CoZnO2 (#156), +2.4% biaxial strain in the (0001) plane | PBEsol | net moment 0.74 μB per atom
NaMn2InTe4 (I-42m), +3% uniaxial strain along [110] | PBE | net moment 0.00 μB per atom
VS2 (#164), on the lattice of HfS2 | LDA (VWN) | net moment 0.35 μB per atom
double perovskite Ba2NiMoO6 (#225), at 4.5 GPa | PBEsol | net moment 0.20 μB per atom